Simulation summary

At the PBEsol at r2SCAN's lattice level, the C-Mg pair (C_{N}–Mg_{B}) in c-BN (defect charge 0, point group C3v) shows an average distance between the defect C atom and 3 neighboring B atoms of 1.547 angstrom.